* GaAl [P4/nmm]: DFT (r2SCAN) formation energy from the elements 0.1 eV/atom
* ZnCu$_{2}$SiSe$_{2}$S$_{2}$ [No. 5]: DFT (r2SCAN) formation energy from the elements -0.6 eV/atom
* V$_{2}$SiC [No. 194]: DFT (r2SCAN) formation energy from the elements -0.6 eV/atom
* Sn$_{5}$Pt$_{2}$Pb$_{3}$O$_{20}$ [No. 65]: HSEsol formation energy from the elements -1.2 eV/atom
* Be$_{2}$Cu$_{2}$Ni [No. 127]: DFT (r2SCAN) formation energy from the elements -0.1 eV/atom
* BiPtPd$_{2}$Mg$_{2}$ [No. 129]: DFT (r2SCAN) formation energy from the elements -0.6 eV/atom
* Cu$_{2}$TlTe$_{2}$ [No. 164]: DFT (r2SCAN) formation energy from the elements -0.2 eV/atom; vs measured: Cu2TlTe2 (I4/mmm): formation enthalpy -94.3 kJ/mol (298 K, EMF)
* RuPtSbTe$_{3}$ [No. 4]: r²SCAN+rVV10 formation energy from the elements -0.4 eV/atom
* Ca11ZnC24 [Pm]: r²SCANh formation energy from the elements 0.0 eV/atom
* In$_{2}$Sr$_{6}$NF [No. 139]: DFT (r2SCAN) formation energy from the elements -1.1 eV/atom
* CoSrN [No. 131]: DFT (r2SCAN) formation energy from the elements -0.6 eV/atom
* KC$_{3}$H$_{3}$O$_{4}$N$_{2}$·H$_{2}$O [No. 58]: DFT (r2SCAN) formation energy from the elements -1.0 eV/atom